First-principles data

L12 VIr3, substitutional Pd impurity at the Ir site, 1 of 24 replaced / TM (remark: doubtful: it includes the strain energy of another functional's geometry) / substitution energy E_sub: 0.64 eV
FeCo2NiB4 in Pm, Ga substituting for B (site 3 of 4), 1 in 16 / DFT-PBEsol / substitution energy E_sub: 2.82 eV
Hf2MnIr in P4/mmm, Co substituting for Ir, 1 in 8 / MACE-MPA-0 (machine-learned potential) / substitution energy E_sub: 1.08 eV
La3Cu in Pnma, substitutional Sr impurity at the La site (15-fold site), 1 of 24 replaced / BEEF-vdW (remark: doubtful: it includes the strain energy of another functional's geometry) / substitution energy E_sub: 0.32 eV
MAX-phase V2GaC, substitutional Hg impurity at the Ga site, 1 of 8 replaced / r²SCAN+SOC (remark: doubtful: it includes the strain energy of another functional's geometry) / substitution energy E_sub: 1.06 eV
Y3Sc2In2N7 in R3m, Ti substituting for Y (site 1 of 3), 1 in 9 / DFT (r2SCAN) / substitution energy E_sub: 0.82 eV
YAg2Al in Fm-3m, substitutional Au impurity at the Ag site, 1 of 32 replaced / TM (remark: doubtful: it includes the strain energy of another functional's geometry) / substitution energy E_sub: -0.72 eV
wurtzite cadmium monosulfide in P63mc, substitutional Re impurity at the Cd site, 1 of 18 replaced / AM05 (remark: doubtful: it includes the strain energy of another functional's geometry) / substitution energy E_sub: 4.31 eV
ZrRuI6 in P31m, substitutional Ti impurity at the Zr site, 1 of 6 replaced / r²SCAN+rVV10 (remark: doubtful: it includes the strain energy of another functional's geometry) / substitution energy E_sub: 0.99 eV
beta-strontium carbodiimide, substitutional Ge impurity at the N site, 1 of 16 replaced / WC (remark: doubtful: it includes the strain energy of another functional's geometry) / substitution energy E_sub: 5.21 eV
Ti4VGa3 in I4/mmm, substitutional Cd impurity at the Ga site (8-fold site), 1 of 12 replaced / DFT (r2SCAN) / substitution energy E_sub: 1.68 eV
hexagonal-diamond germanium, substitutional Cu atom, 1 of 48 replaced / hybrid DFT (HSE06) / substitution energy E_sub: 1.96 eV